| Compound | Space group | Case | Functional | Migration barrier for Ca by vacancies, by a learned potential [eV] | Migration barrier for Ca by vacancies in all three directions, by a learned potential [eV] |
|---|---|---|---|---|---|
| NaCaAlF6 | P-6c2, #188 | ion: Ca, by: vacancy | the learned potential PET-MAD (on structures that it relaxed and DFT didn't) | 1.12 | 1.60 |